DFT results

C14H10N6S4Zn (space group P21212), V_N, site 4c at 0.11 0.05 0.4
functional: r²SCAN+rVV10 with HSE06 band edges
remark: further charges may be stable
unpaired electrons (charge +1): 0.00
unpaired electrons (charge 0): 1

YScSe3 (space group C2/m), Y_i, in the growth that favours it most
functional: r²SCAN+rVV10 with HSE06 band edges
remark: further charges may be stable
formation energy with Fermi level at valence band top (charge +3): -3.48 eV
formation energy with Fermi level at valence band top (charge +2): -2.18 eV

eta2-CuAl, V_Al (q = 0), site 2d at 0 0.5 0.5, Al-rich
functional: r2SCAN
unrelaxed formation energy: 1.28 eV
change of net moment: 0.0 μB

Rb6Cl5 (space group C2/m), Rb_i migration, ion charge: 1, path: the easiest
functional: r²SCAN+rVV10 on a learned potential's paths
migration barrier: 0.18 eV

LiN3 (space group C2/m), (31-1) facet, outermost layer N, subsurface LiN, from the bulk band edges
functional: HSE06
electron affinity: 1.61 eV

ZnGa2SiAs4 (space group I-42m), Pm_Zn, in the growth that favours it most
functional: r²SCAN with HSE06 band edges
formation energy with Fermi level at valence band top (charge +1): 1.93 eV
formation energy with Fermi level at valence band top (charge 0): 3.55 eV
formation energy with Fermi level at valence band top (charge -1): 5.38 eV
formation energy with Fermi level at valence band top (charge -2): 7.07 eV
formation energy with Fermi level at valence band top (charge -3): 9.12 eV

rhombohedral perovskite LaCuO3, (10-14) facet, outermost layer O, subsurface LaCuO, from the bulk band edges
functional: r2SCAN
electron affinity: 5.66 eV

LaCuS2 (space group P21/c), V_La, in the growth that favours it most
functional: r²SCAN with HSE06 band edges
remark: further charges may be stable
formation energy with Fermi level at valence band top (charge +3): 3.11 eV
formation energy with Fermi level at valence band top (charge +1): 2.73 eV
formation energy with Fermi level at valence band top (charge -1): 3.08 eV
formation energy with Fermi level at valence band top (charge -2): 3.65 eV
formation energy with Fermi level at valence band top (charge -3): 4.26 eV